Computed values

With r2SCAN-D4//ωB97X-D3(BJ), we obtain for the gas-phase dissociation AlBr2 → AlBr + Br (remark: not checked against measurements) a bond dissociation energy at 0 K of 2.71 eV.

With DFT (r2SCAN), we obtain for a complex of an Al dopant on a Si site and a Ge dopant on a Si site (Al_Si–Ge_Si) in α-quartz silica (charge state -1) a Bader charge of O (one atom 3.0 Å from the defect's centre) of -1.48 e, a Bader charge of O (one atom 3.2 Å from the defect's centre) of -1.63 e, a Bader charge of Si (mean over 2 atoms 3.5 Å from the defect's centre) of 3.25 e, a Bader charge of O (one atom 3.7 Å from the defect's centre) of -1.63 e, a Bader charge of Si (one atom 3.8 Å from the defect's centre) of 3.25 e and a Bader charge of Si (one atom 3.9 Å from the defect's centre) of 3.25 e.

With RPBE//rev-vdW-DF2, we obtain for the reaction Ir(MeCp)(chd)* + O* → Ir(cyclo[C(CH2)CHCHCHCH])(chd)* + OH* on Ir(111) (chd: 1,3-cyclohexadiene) an activation barrier from the separately adsorbed reactants of 1.07 eV.

Calculations on an O-site vacancy (V_O) in HZO (HfZrO4) [#7] (polar orthorhombic phase, Hf and Zr in alternate (001) planes, charge -2, on the O site with 2 Hf at 2.13 to 2.25 Å and 2 Zr at 2.13 to 2.26 Å, atom: Hf with 6 O at 2.06 to 2.25 Å, 2.1 Å from the defect) with r2SCAN ΔSCF (remark: such values missed their lab check, which had only other elements; the frozen core may make Hf's shifts 10 to 20% too large) yield a core-level Hf 4f binding-energy shift (relative to the perfect crystal) of -1.79 eV, an initial-state part of the Hf 4f shift (relative to the perfect crystal) of -1.01 eV and a final-state (screening) part of the Hf 4f shift (relative to the perfect crystal) of -0.78 eV.

Calculations on a Hf-site vacancy (V_Hf) in hafnium silicate (HfSiO4) [#141] (μ_tot(q = -1) = 1 μB, μ_tot(q = -2) = 0 μB) with DFT (r2SCAN) (remark: one charge is never the lowest (negative U); such energies were too low in their lab check) yield a vertical emission energy if radiative (electron capture at charge -1) of 4.31 eV and a vertical photoionization energy (hole release from charge -1) of 1.68 eV.

Calculations on a freestanding (101)-oriented ZrO2 thin film 8 cation layers thick, cut from the ferroelectric orthorhombic Pca2_1 phase (in-plane lattice biaxially strained by -1.5%, c is the polar axis, negative face decorated with H⁺ and positive face with OH⁻, each at 1 per 36 Å²) with r2SCAN+rVV10 (remark: not checked against measurements) yield an in-plane stress along the cell's 4.99 Å edge (of the equally strained bulk crystal, positive if tensile) of -6.26 GPa, an in-plane stress perpendicular to the cell's 4.99 Å edge (of the equally strained bulk crystal, positive if tensile) of -5.62 GPa, an in-plane shear stress magnitude along the cell's 4.99 Å edge (of the equally strained bulk crystal) of 0.06 GPa, a surface stress along the cell's 4.99 Å edge (positive if tensile) of 1.19 N/m, a surface stress perpendicular to the cell's 4.99 Å edge (positive if tensile) of 5.18 N/m and a magnitude of the shear surface stress along the cell's 4.99 Å edge of 1.30 N/m.

Calculations on MoO2Cl2 adsorbed on a full inhibitor layer of benzotriazole (bound by benzotriazole → C6H4N3* + ½ H2; 5.0 per nm²) on clean TiN(100) surface (supercell area 1.78 nm², p_gas = 10 Pa) with transition-state theory on rev-vdW-DF2//r2SCAN+rVV10 (remark: not checked against measurements; its electronic state is in doubt; with estimated vibrations) yield a log10 of the equilibrium fractional coverage by the intact molecule, ignoring reactions (400 °C) of -10.3.

Calculations on F atom transfer from adsorbed AlH3F to the Al-terminated Al3Ti(110) surface, leaving AlH3* with rev-vdW-DF2 (remark: this method missed its lab check) yield an activation barrier from the adsorbed reactant of 0.42 eV.

Calculations on the monoanion [HfF(OH)4(H2O)]⁻ in water solution (singlet state, octahedral geometry) with B3LYP-D4/C-PCM with no outer waters yield a O-H bond length of the most positive H of 0.971 Å, a zero-point energy of 192.1 kJ/mol and a coordination number of Hf of 6.

Calculations on Ge-doped β-Ga2O3 (C2/m, 1.67% of Ga sites substituted, 6.3×10²⁰ cm⁻³) (periodic array of neutral dopants, site beside 4 O, at the undoped r2SCAN lattice, site symmetry m) with DFT (r2SCAN) (remark: not checked against measurements; another form is close in energy, and other methods may prefer it) yield a mean nearest-neighbor distance of Ge of 1.775 Å, a shortest nearest-neighbor distance of Ge of 1.765 Å, a longest nearest-neighbor distance of Ge of 1.786 Å, a displacement of Ge from the lattice site of 0.01 Å, a mean nearest-neighbor distance of the replaced atom in the undoped host of 1.847 Å and a mean linear lattice strain if the cell were freed of 0.120 %.

With PBEsol ΔSCF on r2SCAN+rVV10 geometries, we obtain for a C atom (in C12H27HfO3; bonded to O and 3 C; one of 3 alike) of the adsorbed product of the step O-H* + Hf(OtBu)4 → O-Hf(OtBu)3* + tBuOH on hydroxylated m-HfO2(-111) slab with 2.3 singly coordinated and 2.3 bridge-bonded OH groups per nm² of surface (surface coverage 0.76 nm⁻²) (remark: not checked against measurements; the product may have lower forms) a core-level C 1s binding-energy shift (relative to C bonded to O and 3 C in gaseous Hf(OtBu)4) of -0.01 eV.

Calculations on Si-N bond breaking by H2O, with assistance from H3PO4, in the water-solvated Si(NH2)3-N(CH3)SiH3 cluster model of SiCN (with 3 extra explicit water molecules and 1 M etchant, via an associative route) with LC-ωPBE-D3(BJ)/SMD//B3LYP-D4 (remark: this method missed its lab check) yield a Gibbs energy of the eighth intermediate relative to the separated reactants (adduct, 25 °C) of -50.4 kJ/mol and a Gibbs energy of the product complex relative to the separated reactants (25 °C) of -101.6 kJ/mol.

With HSE06 ΔSCF on r2SCAN+rVV10 geometries, we obtain for a Si atom (in Cl5Si2; bonded to 2 Cl and Si, and to Si of the surface) of reacted Si2Cl6 (split into Cl5Si2 (on Si) and Cl (on Si)) on pristine p(2×2)-reconstructed Si(100) with buckled dimers (surface coverage 0.85 nm⁻²) (remark: its lab check passed, but had no case like this; other products may be lower) a core-level Si 2p3/2 binding energy (from the vacuum level of the adsorbate-free surface, calibrated to one measured line) of 106.83 eV and a core-level Si 2p3/2 binding-energy shift (relative to the substrate's own line) of 2.53 eV.

Calculations on Ta_Mo in free-standing monolayer 2H-MoS2 under 2% biaxial tensile strain with r2SCAN+rVV10 + spin-orbit coupling (remark: such values missed their lab check) yield a transition level above valence band (+1/0) of -0.27 eV, a transition level below conduction band (+1/0) of 1.56 eV, a transition level relative to the vacuum level (+1/0) of -6.28 eV, a transition level above valence band (0/-1) of 0.49 eV, a transition level below conduction band (0/-1) of 0.80 eV and a transition level relative to the vacuum level (0/-1) of -5.53 eV.

Calculations on the gas-phase reaction Ru(tmm)(CO)2 + Si(OH)(CH3)(OSiH3)2 → RuH(OSi(CH3)(OSiH3)2)(tmm)(CO)2 (second reactant: a molecular model of a silanol beside a methyl; surface modeled: a low-k organosilicate; tmm: trimethylenemethane) with PBE0-D3(BJ)//ωB97X-D3(BJ) (remark: not checked against measurements; the pair has a much lower bound form, so the molecule may stay on the site instead; a species has a lower, rearranged form; a species is a high-lying triplet, not what would really form) yield a reaction enthalpy at 298 K of 140.8 kJ/mol.

With r2SCAN on r2SCAN+rVV10 geometries, we obtain for P-substituted 2H-WSe2 (P63/mmc, 1.56% of Se replaced, N_P = 5.0×10²⁰ cm⁻³) (layered bulk, neutral dopants in a periodic supercell, undoped r2SCAN+rVV10 lattice parameters, without SOC) (remark: not checked against measurements) a band velocity relative to the undoped band's (corrected for the array's band folding, at the Fermi surface) of 0.90, a spectral weight kept by the unfolded band (at the Fermi surface) of 72 %, a share of the band on P (at the Fermi surface) of 5.7 % and a share of the band on the replaced atom before doping (at the Fermi surface) of 0.4 %.

Calculations on zinc blende AlN with Mg on 16.7% of the cation sites and Ta on 8.33% of the cation sites (stress-free, one quasi-random Al36Mg8Ta4N48 cell) with HSE06 on r2SCAN+rVV10 geometries (remark: not checked against measurements) yield a highest filled level relative to the wurtzite phase's (aligned at the anions) of 0.53 eV and a lowest empty level relative to the wurtzite phase's (aligned at the anions) of -0.89 eV.

With RPBE//rev-vdW-DF2, we obtain for PF3/IrSi(011), Si-terminated (axes b < a < c) (1.57 nm² surface supercell) (remark: not checked against measurements) a mean adsorption energy per adsorbate (negative if bound) (4.4 per nm²) of -0.45 eV and a mean adsorption energy per adsorbate (negative if bound) (5.1 per nm²) of -0.35 eV.

With r2SCAN+rVV10, we obtain for one NH3 molecule in a-SiOCN containing 11 at.% H (Si40O40N18C10H14 cell) (at the transition state in one cell's bottleneck window, ringed by 7 silicon, 2 nitrogen and 5 oxygen atoms, centered 1.31 Å from the nearest atom of the unperturbed matrix, closest approach 1.53 Å between hydrogen and oxygen) (remark: the glass is a bond-switching model) a Bader charge of the molecule of 0.03 e, a longest bond length in the molecule of 1.027 Å, a largest displacement of an atom of the glass of 1.84 Å and a strain energy of the glass of 2.81 eV.

Calculations on an O vacancy near the interface of SiO2 on Si0.5Ge0.5(001) strained to Si (2.1 Å into the amorphous SiO2 from interface 2, at a site bonded to 2 Si) with HISS (remark: one site in one model; the defect moves or rebonds away from this site; the same calculation in HSE06 missed its lab check) yield an effective correlation energy U (charge +1) of -0.78 eV.

With rev-vdW-DF2, we obtain for CH2C(C)NCHC* + O* -> CHC(C)NCHC* + OH* on Ni (111) a C-H distance in the transition state (breaking bond) of 1.51 Å, a H-O distance in the transition state (forming bond) of 1.24 Å, a magnitude of the transition state's imaginary frequency (rigid slab) of 1598 cm-1, a net Bader charge on the adsorbate in the transition state of -1.73 e and a zero-point correction to the forward barrier of -0.15 eV.

With r2SCAN+rVV10, we obtain for hydroxylated bixbyite Y2O3(111), with 3.1 bridging OH per nm², after replacing 3.1 OH per nm² by Cl (surface unit cell of 1.94 nm²) (remark: from a provisional projection) a mean ICOHP of the intact back bonds to O before the modification (surface Y bonded to 1 Cl of the added atoms) of -3.65 eV and a mean ICOHP of the intact back bonds to O after the modification (surface Y bonded to 1 Cl of the added atoms) of -3.70 eV.

Calculations on indium phosphide (InP) [#216] ((111)[11-2] shear with a fixed superimposed hydrostatic pressure of 8 GPa, other stresses relaxed to their hydrostatic values, stress and strain in excess of the hydrostatic preload) with DFT (r2SCAN) yield a volume change (at 1.4% shear strain) of 0.0 %, a volume change (at 3.5% shear strain) of 0.0 %, a volume change (at 7% shear strain) of -0.2 %, a volume change (at 10.5% shear strain) of -0.4 %, a volume change (at 14% shear strain) of -0.7 % and a volume change (at 17.5% shear strain) of -1.1 %.

Calculations on the gas-phase dissociative ionization e⁻ + GaBr3(CO) → GaBr3 + CO⁺ + 2 e⁻ with r2SCAN-D4//ωB97X-D3(BJ) (remark: not checked against measurements) yield a thermochemical threshold energy at 0 K of 14.14 eV.

Calculations on the aqueous cleavage of the Si-N bond of Si(OH)3-NH2 (a cluster model of silicon nitride) by HF with acetic acid (3 further explicit waters, etchant at 1 mol/L, its parts already together, associative path) with LC-ωPBE-D3(BJ)/SMD//B3LYP-D4 (remark: this method missed its lab check) yield a Gibbs energy of the reactant complex relative to the separated reactants (25 °C) of -13.0 kJ/mol, a Gibbs energy of the first transition state relative to the separated reactants (Si-F forms, 25 °C) of 1.7 kJ/mol, a Gibbs energy of the intermediate relative to the separated reactants (adduct, 25 °C) of -44.9 kJ/mol, a Gibbs energy of the second transition state relative to the separated reactants (Si-N breaks, 25 °C) of -25.4 kJ/mol and a Gibbs energy of the product complex relative to the separated reactants (25 °C) of -75.0 kJ/mol.

Calculations on a free-standing rutile (P42/mnm) TiO2(110) slab with 8 cation layers (pristine surface) with r2SCAN on r2SCAN+rVV10 geometries (remark: not checked against measurements; these methods wrongly put other TiO2 phases below rutile) yield an energy relative to the bulk rutile (P42/mnm) phase of 95.6 meV per cation.

Calculations on gaseous AlMe(NH2)2 (name: diamido(methyl)aluminium) with binary-encounter-Bethe (BEB) theory on Hartree-Fock orbitals with an ωB97M-V threshold (remark: not checked against measurements) yield a total electron-impact ionization cross section at 70 eV of 11.1 Å², a total electron-impact ionization cross section at 100 eV of 10.7 Å², a total electron-impact ionization cross section at 200 eV of 8.43 Å², a total electron-impact ionization cross section at 500 eV of 4.91 Å² and a total electron-impact ionization cross section at 1000 eV of 2.96 Å².

With harmonic transition-state theory on r2SCAN+rVV10//rev-vdW-DF2, we obtain for the reaction BOH* → OH* + B* on Mo(111) (remark: the same calculation in rev-vdW-DF2 missed its lab check on barriers) a log10 of the forward rate constant in s⁻¹ (200 °C) of 7.2, a log10 of the forward rate constant in s⁻¹ (300 °C) of 8.3, a log10 of the forward rate constant in s⁻¹ (400 °C) of 9.0 and a log10 of the backward rate constant in s⁻¹ (300 °C, per site at unit coverages) of 6.0.

With scalar-relativistic ωB97M-V, we obtain for the magnesium–mercury neutral-atom pair in isolation (spin-polarized (unrestricted), lowest state found) (remark: unlike r2SCAN's) a net number of unpaired spins (0.8 Å apart) of 0.00, a net number of unpaired spins (1.4 Å apart) of 0.00 and a net number of unpaired spins (1.5 Å apart) of 0.00.

With DFT (PBEsol), we obtain for randomly placed Si atoms on Pt sites in PtSi [Pnma] (12.0 per 100 lattice sites, or 24% of the Pt sites) (remark: the perfect host distorts too; the lattice partly rebuilt itself on relaxing; a cell changed shape, which a film might not allow; not fully relaxed) a density of states at the Fermi level of 0.28 states/(eV atom).

Calculations on an O atom (bonded to 2 In and 1 Ga; 2.88 Å from the defect) at an O vacancy holding two H (charge +2; as one H on metal and a hydroxyl; the missing O was bonded to 1 In and 2 Ga; nearest metals In at 2.0 Å, Ga at 2.2 Å, Ga at 2.2 Å, Ga at 3.2 Å and In at 3.3 Å) in a-InGaO (In:Ga = 1:1) with DFT (r2SCAN) (remark: such values missed their lab check; a learned potential made the glass; the structure isn't a minimum in HSE06) yield a quadrupole coupling C_Q of ¹⁷O of 3.55 MHz and a field-gradient asymmetry η of 0.50.

With ωB97M-V/SMD//B3LYP-D4, we obtain for the aqueous cleavage of the Si-O bond of Si(OSi(OH)3)2F-OSi(OH)3 (a cluster model of SiO2) by acid hydrolysis with H3O⁺ (3 further explicit waters, etchant at 1 mol/L, associative path) (remark: this method missed its lab check; probably too high, as the hydronium must stay beside the bond) a Gibbs energy barrier at 25 °C (largest rise from the reactants or any minimum reached first) of 93.5 kJ/mol, a log10 of the Eyring rate per bond in s⁻¹ (25 °C, 1 mol/L of etchant) of -3.6 and a log10 of the second-order Eyring rate constant per bond in L mol⁻¹ s⁻¹ (25 °C, dilute limit) of -3.6.